At the revTPSS level, the point defect Se_S (site 1 of 2) in AlGaS3 (R32) (1 in 24) (remark: doubtful: it includes the strain energy of another functional's geometry) shows a substitution energy of 0.41 eV.

At the PBEsol level, the point defect Re_W in hexagonal WC (P-6m2) (1 in 18) shows a substitution energy of 0.15 eV.

According to r2SCAN+SOC, Re substituting for Al in A15 Nb3Al (Pm-3n) (1 in 8) has a substitution energy of -0.32 eV.

At the OFR2 level, the point defect Bi_Te (site 2 of 3) in GaBa2Te4 (P21/m) (1 in 16) (remark: doubtful: it includes the strain energy of another functional's geometry) shows a substitution energy of 2.18 eV.

At the MACE-MPA-0 (machine-learned potential) level, the point defect Al_Co (next to 6 Co, 2 Ni and 4 Ru) in NiCo2Ru (Pmm2) (1 in 16) shows a substitution energy of -1.09 eV.

At the HSE06 level, S substituting for O (site 1 of 2) in Li2H4O2BrI (Pmm2) (1 in 8) (remark: doubtful: it includes the strain energy of another functional's geometry) shows a substitution energy of 3.12 eV.

According to r2SCAN, Pb substituting for Ga (next to 6 Ga, 1 Pd and 7 Ru) in Ru5PdGa6 (C2/m) (1 in 12) has a substitution energy of 2.25 eV.

At the BEEF-vdW level, the point defect C_N in InTi2N (R3m) (1 in 7) (remark: doubtful: it includes the strain energy of another functional's geometry) shows a substitution energy of 1.19 eV.

At the OFR2 level, Bi substituting for W in W (Im-3m) (1 in 32) (remark: doubtful) shows a substitution energy of 3.45 eV.

According to HSE06, the point defect Si_As (site 1 of 3) in In8N3As5 (Pmm2) (1 in 10) (remark: doubtful: it includes the strain energy of another functional's geometry) has a substitution energy of 1.79 eV.

At the r2SCAN level, Se substituting for As in chalcopyrite CdSiAs2 (I-42d) (1 in 16) shows a substitution energy of 0.59 eV.

According to GAM, the point defect Zr_Hf in HfScTe4 (P2/m) (1 in 4) (remark: doubtful: it includes the strain energy of another functional's geometry) has a substitution energy of -0.25 eV.